First-principles data

Q: What does HSE06 give for Sb on Si's site next to interstitial Si in diamond cubic Si (Fd-3m) (charge 0, spin 1/2, about Cs symmetry, nucleus: Si with 4 Si at 2.33 to 2.40 Å, 3.21 Å from the atom with the most spin, mean of 2 alike) (remark: the isotropic part lacks core polarization)?
A: The ²⁹Si A-tensor principal component of least magnitude is -21.7 MHz, the ²⁹Si A-tensor principal component of second-largest magnitude is -23.0 MHz and the largest-magnitude principal value of the ²⁹Si hyperfine tensor is -25.7 MHz.

Task: estimate the r2SCAN+rVV10 result for the reaction Si-H + H2 → Si-H + H2 of one molecule with one Si-H bond in hydrogenated amorphous silicon carbide (SiC:H) with 42% H (modelled as Si40C44H60) (at one 1.48 Å bond picked as typical, with the attacked Si bonded to H at 1.48, C at 1.85, C at 1.87 and C at 1.89 Å, and the leaving H to 1 Si) (remark: the glass is a bond-switching model).
Answer: ZPVE contribution to the reactant-complex energy (w.r.t. the infinitely separated molecule and glass) 0.06 eV

Task: estimate the r2SCAN-D4//ωB97X-D3(BJ) result for the gas-phase dissociative ionization e⁻ + Et2S → CH3CH2SCH2CH2⁺ (rearranged) + H + 2 e⁻ (parent molecule: diethyl sulfide) (remark: not checked against measurements).
Answer: thermodynamic threshold energy at 0 K 10.20 eV

Q: What does scalar-relativistic Hartree-Fock give for an isolated system of one neutral selenium atom and one neutral tellurium atom (lowest state found, referenced to the free atoms) (remark: not checked against measurements)?
A: The interatomic potential at 0.3 Å is 10472.0 eV, the interatomic potential at 0.35 Å is 7123.0 eV, the interatomic potential at 0.4 Å is 5009.9 eV, the interatomic potential at 0.45 Å is 3526.3 eV, the interatomic potential at 0.5 Å is 2561.1 eV and the interatomic potential at 0.6 Å is 1458.7 eV.

Task: estimate the RPBE ΔSCF on r2SCAN+rVV10 geometries result for a C atom (in C2H6In; bonded to 3 H and In; one of 2 alike) of reacted InMe3 (split into C2H6In (on Al and Ni) and CH3 (on Al and Ni)) on bare NiAl (110) substrate (adsorbed at a surface density of 1.08 × 10¹⁴ per cm²) (remark: not checked against measurements; other products may be lower).
Answer: C 1s binding energy shift with respect to C bound to 3 H and one In in gaseous trimethylindium after addition of the adsorbate-free substrate's work function -1.49 eV

Task: estimate the LAK on r2SCAN geometries result for β-Ga2O3 (C2/m) with Ta on 1.67% of the Ga sites (6.3×10²⁰ cm⁻³) (periodic array of neutral dopants, site beside 6 O, at the undoped r2SCAN lattice, no spin-orbit coupling) (remark: the same calculation in HSE06 missed its lab check).
Answer: Fermi energy referenced to the VBM 4.100 eV, blue shift of the absorption edge 0.863 eV, optical effective mass of the conduction electrons 0.402 m₀ and bare free-carrier plasmon energy 1.47 eV

Q: What does ωB97M-V//PBE0-D3(BJ) give for the gas-phase reaction Ti(NMe2)(OMe)3 → Ti(NMe2)(OMe)2 + OMe (remark: not checked against measurements; unsure, as CCSD(T) disagrees)?
A: The bond dissociation enthalpy, ΔH_298 is 379.1 kJ mol⁻¹, the Gibbs free energy of reaction at 298 K and 1 bar is 330 kJ mol⁻¹, the Gibbs free energy of reaction at 500 K and 1 bar is 293 kJ mol⁻¹ and the Gibbs free energy of reaction at 700 K and 1 bar is 257 kJ mol⁻¹.

Q: What does PBE0-D3(BJ) give for the gas-phase reaction TiCl → Ti + Cl (remark: a ground state's spin is unsure)?
A: The bond dissociation enthalpy, ΔH_298 is 460.0 kJ mol⁻¹ and the ΔrS(298 K, 1 bar) is 94 J/(mol K).